Crystal; System; Method; Remark; Result
the reaction Ru(C6H6)(tmm)* → Ru(CH2C(CH)CH2)(C6H6)* + H* on Ru(0001) precovered with 10.1 H per nm²; 1.59 nm² cell, tmm: trimethylenemethane; harmonic transition-state theory on RPBE//rev-vdW-DF2; "the search may have missed a lower arrangement of the layer; any barrier to entering the layer is left out; may be too fast, as any rise to the separated fragments isn't counted"; log10 of the reactive sticking probability at 300 °C, assuming no blocking by the layer -10.4
reaction Ir(Me-amd)(CO)2* → Ir(Me-amd)(CO)* + CO* on Ir(111) precovered with 7.4 Si per nm²; 1.61 nm² cell, Me-amd: N,N'-dimethylacetamidinate; harmonic transition-state theory on rev-vdW-DF2; "this method missed its lab check on clean surfaces' barriers; the barrier may be far too high, as the path may not begin at the reactant's lowest pose; may be too fast, as any rise to the separated fragments isn't counted"; log10 γ at 300 °C, γ = reaction probability per gas-surface collision 0.0